First-principles data

When a substitutional beryllium impurity at the germanium site in cristobalite-like GeSe2 (I-42d, #122) is calculated with HSE06, the nearest-neighbour Be–Se distance, charge state 0 is 2.11 Å, the off-centre displacement of the Be atom at charge 0 is 0.67 Å, the nearest-neighbour Be–Se distance, charge state -2 is 2.21 Å and the off-centre displacement of the Be atom at charge -2 is 0.00 Å.